ScNiSi2 (space group Cmcm); r2SCAN; average partial charge on scandium by Bader partitioning 1.60 e; average partial charge on nickel by Bader partitioning -1.16 e; average partial charge on silicon by Bader partitioning -0.22 e